Computed values

Crystal, Space group, expt., Theory, Result
double perovskite Ca3WO6, -, -, HSE, clamped-ion dielectric permittivity ε(∞) 3.79; min ω_opt(Γ) 77 1/cm; ω_max(Γ) with LO–TO splitting 830 1/cm; average polar-mode frequency ⟨ω⟩ 124 1/cm
Li2PbF4, I422, -, r²SCAN, clamped-ion dielectric permittivity ε(∞) 2.70; min. optical phonon freq. -42 1/cm; ω_max(Γ) with LO–TO splitting 636 1/cm
CsGeClF2, P21/m, -, r²SCAN, clamped-ion dielectric permittivity ε(∞) 2.76
LiScO2, #141, -, r²SCAN, clamped-ion dielectric permittivity ε(∞) 3.94; min. optical phonon freq. 149 1/cm; ω_max(Γ) with LO–TO splitting 763 1/cm; maximum refractive index n over all polarization directions 1.99; largest principal component of the Born dynamical charge on scandium 3.96 e
CsClF2, Pnma, -, HSE, clamped-ion dielectric permittivity ε(∞) 2.21; min ω_opt(Γ) -19 1/cm; ω_max(Γ) with LO–TO splitting 586 1/cm
AgBiCdSe3, #156, -, r²SCAN, clamped-ion dielectric permittivity ε(∞) 16.01
RhNbO4, I41md, -, r²SCAN, clamped-ion dielectric permittivity ε(∞) 8.65
PbTiO3, #160, PbTiO3 (P4mm): electronic permittivity 6.25, r²SCAN, clamped-ion dielectric permittivity ε(∞) 6.75
ZnInSbTe, #160, -, r²SCAN, clamped-ion dielectric permittivity ε(∞) 10.75
BeB2C2, #26, -, r²SCAN, clamped-ion dielectric permittivity ε(∞) 7.58; min ω_opt(Γ) 143 1/cm; ω_max(Γ) with LO–TO splitting 1349 1/cm
RhReAs2Te2, #4, -, r²SCAN, clamped-ion dielectric permittivity ε(∞) 22.56
LaGaSe2, #166, -, r²SCAN, clamped-ion dielectric permittivity ε(∞) 8.18
Bi2Si3O6(BO3)2, #199, -, r²SCAN, clamped-ion dielectric permittivity ε(∞) 3.00; min ω_opt(Γ) 55 1/cm; ω_max(Γ) with LO–TO splitting 1385 1/cm
defect chalcopyrite CdGa2Te4, -, -, r²SCAN, clamped-ion dielectric permittivity ε(∞) 8.71
RbHgGeF6, #12, -, HSE, clamped-ion dielectric permittivity ε(∞) 2.25; min ω_opt(Γ) -14 1/cm; ω_max(Γ) with LO–TO splitting 659 1/cm
CsLuInF7, #99, -, r²SCAN, clamped-ion dielectric permittivity ε(∞) 2.08; min ω_opt(Γ) 17 1/cm; ω_max(Γ) with LO–TO splitting 593 1/cm
Cd(IO3)2, #19, -, r²SCAN, clamped-ion dielectric permittivity ε(∞) 4.00
geikielite (MgTiO3), #148, -, r²SCAN, clamped-ion dielectric permittivity ε(∞) 4.38; min ω_opt(Γ) 227 1/cm; ω_max(Γ) with LO–TO splitting 815 1/cm
Ba(N3)2, #12, -, HSE, clamped-ion dielectric permittivity ε(∞) 2.63; min ω_opt(Γ) 111 1/cm; ω_max(Γ) with LO–TO splitting 2315 1/cm
Rb2CdGe4, #44, -, r²SCAN, clamped-ion dielectric permittivity ε(∞) 6.47
RbTe4, #14, -, r²SCAN, clamped-ion dielectric permittivity ε(∞) 13.56
RuSi2, #64, -, r²SCAN, clamped-ion dielectric permittivity ε(∞) 17.90; min ω_opt(Γ) 145 1/cm; ω_max(Γ) with LO–TO splitting 475 1/cm
LiPO3, #40, -, r²SCAN, clamped-ion dielectric permittivity ε(∞) 2.10
Cd2Cl3, C2/m, -, r²SCAN, clamped-ion dielectric permittivity ε(∞) 3.43
MgAl2Se4, #166, -, r²SCAN, clamped-ion dielectric permittivity ε(∞) 5.07; min ω_opt(Γ) 39 1/cm; ω_max(Γ) with LO–TO splitting 477 1/cm
BaGa2Si2O8, #15, -, r²SCAN, clamped-ion dielectric permittivity ε(∞) 2.70; min ω_opt(Γ) 46 1/cm; ω_max(Γ) with LO–TO splitting 1100 1/cm
RbAgBi2O4, #12, -, r²SCAN, clamped-ion dielectric permittivity ε(∞) 4.31; min. optical phonon freq. 33 1/cm; ω_max(Γ) with LO–TO splitting 587 1/cm
PrYO3, #62, -, r²SCAN, clamped-ion dielectric permittivity ε(∞) 4.22; min ω_opt(Γ) 70 1/cm; ω_max(Γ) with LO–TO splitting 623 1/cm; average polar-mode frequency ⟨ω⟩ 114 1/cm
AlTaO4, P2/c, -, r²SCAN, clamped-ion dielectric permittivity ε(∞) 4.25; min ω_opt(Γ) 122 1/cm; ω_max(Γ) with LO–TO splitting 868 1/cm
wurtzite-stannite Cu2HgSiSe4, -, -, r²SCAN, clamped-ion dielectric permittivity ε(∞) 10.51; min ω_opt(Γ) 28 1/cm; ω_max(Γ) with LO–TO splitting 417 1/cm
Li3AlF6, #146, -, GGA-PBEsol, clamped-ion dielectric permittivity ε(∞) 2.03; min ω_opt(Γ) 153 1/cm; ω_max(Γ) with LO–TO splitting 708 1/cm; polar coupling factor 1/ε(∞) − 1/ε(0) 0.362
KCuZnS2, I-4m2, -, r²SCAN, clamped-ion dielectric permittivity ε(∞) 5.04